Simulation summary

With rev-vdW-DF2, we obtain for the reaction BN(C(CH3)(NCH(CH3)2))(CH(CH3)2)* → iPr-amd* + B* on Cu(111) (iPr-amd: N,N'-diisopropylacetamidinate) (remark: not checked against measurements) a reaction energy for separately adsorbed reactants and products of 2.03 eV.
Calculations on the reaction O-H* + MoCl5 → O-MoCl4* + HCl at a full inhibitor layer of butanethiol (bound by BuSH + OH* → C4H9S* + H2O; 4.1 per nm²), less one molecule per cell, on native oxide of tungsten, modeled as amorphous WO3 with 4.1 OH per nm² (1.46 nm² of surface per supercell) with rev-vdW-DF2//r²SCAN+rVV10 (remark: not checked against measurements; a structure isn't fully relaxed; one patch of a glass that a learned potential made) yield a reaction energy from the separated reactants to the separated products of 0.75 eV.
Calculations on Al(CH3CH(CH2)CH3)3Br* → Al(CH3CH(CH2)CH3)2Br* + CH3CH(CH2)CH3* on the Al/Sc-terminated Al3Sc(111) surface with RPBE//rev-vdW-DF2 (remark: this method puts whole depositions too far uphill) yield a reaction energy for separately adsorbed reactants and products of -0.62 eV.
Calculations on the reaction O-H* + Hf(NMe2)4 → O-Hf(NMe2)3* + HNMe2 (with further changes of bonds; Hf(NMe2)4 = tetrakis(dimethylamido)hafnium) on TiN(111) with a full monolayer of O at the next-layer N lattice sites and 1/3 ML H bonded to O (0.93 nm² of surface per supercell) with RPBE//r²SCAN+rVV10 (remark: not checked against measurements; other bonds change too; the gaseous product is hardly bound there) yield an energy of the adsorbed products relative to the separated reactants of 0.25 eV.
Calculations on the dissociation of SiCl2N(C(CH3)(NCH3))(CH3)* into Me-amd* and SiCl2* on Co/Si-terminated CoSi(100) (Me-amd: N,N'-dimethylacetamidinate) with RPBE//rev-vdW-DF2 (remark: not checked against measurements) yield a reaction energy for separately adsorbed reactants and products of 0.03 eV.
With r²SCAN+rVV10//rev-vdW-DF2, we obtain for the reaction Al(CH3CH(CH2)CH3)2(CH2CHCH2)* → Al(CH3CH(CH2)CH3)(CH2CHCH2)* + CH3CH(CH2)CH3* on Al/Co-terminated CoAl(110) (remark: this method puts whole depositions too far uphill; a bond is so stretched that an adsorbate may be little more than its pieces; the program warned about an electronic state; the slab's lower magnetic state isn't used) a reaction energy for separately adsorbed reactants and products of -0.50 eV.
Calculations on the reaction O-H* + Hf(OtBu)4 → O-Hf(OtBu)3* + tBuOH (Hf(OtBu)4 = tetrakis(tert-butoxo)hafnium) at a full inhibitor layer of acetic acid (bound by AcOH + OH* → C2H3O2* + H2O; 3.4 per nm²) on amorphous SiO2 surface bearing 4.1 OH groups per nm² (1.45 nm² of surface per supercell) with HSE06-D3(BJ)//r²SCAN+rVV10 (remark: not checked against measurements; one patch of a glass that a learned potential made; the slab has a lower form) yield an energy of the adsorbed products relative to the separated reactants of -0.21 eV.
With r²SCAN+rVV10//rev-vdW-DF2, we obtain for cyclo[CH2CH2CH2CHCH]* + * → cyclo[CH2CH2CHCHCH]* + H* over Ir(211) (remark: not checked against measurements) a reaction energy for separately adsorbed reactants and products of -0.76 eV.
With optB88-vdW//rev-vdW-DF2, we obtain for the reaction O2* → 2 O* on Sc/Si-terminated ScSi(010) (axes c < a < b) (remark: not checked against measurements; the program warned about an electronic state) a reaction energy for separately adsorbed reactants and products of -4.10 eV.
With RPBE//rev-vdW-DF2, we obtain for the reaction SiHCl(a) → SiH(a) + Cl(a) on PtSi(011), Si termination, b < a < c axis convention (remark: not checked against measurements) a reaction energy for separately adsorbed reactants and products of -0.37 eV.
Calculations on the reaction MoCl5 → MoCl4* + Cl* at a full inhibitor layer of acetic acid (bound by AcOH → C2H3O2* + ½ H2; 7.6 per nm²) on clean Ru(0001) (1.57 nm² of surface per supercell) with optB88-vdW//r²SCAN+rVV10 (remark: not checked against measurements; a product has no bond to the surface, and might desorb; the inhibitors move aside, over an unknown barrier) yield an energy of the adsorbed products relative to the separated reactants of -0.12 eV.
With RPBE//rev-vdW-DF2, we obtain for CH2NH2(a) → CH2(a) + NH2(a), RhAl(110), Al/Rh termination (remark: not checked against measurements) a reaction energy for separately adsorbed reactants and products of 0.27 eV.